Simulation summary

[PBE+D3(BJ)] MgCdZn2O4 (Amm2): formation enthalpy = -1.59 eV atom⁻¹
[vdW-DF-C09] Si2CGe (Pmn2_1) (remark: doubtful: it includes the strain energy of another functional's geometry): formation enthalpy = 0.31 eV atom⁻¹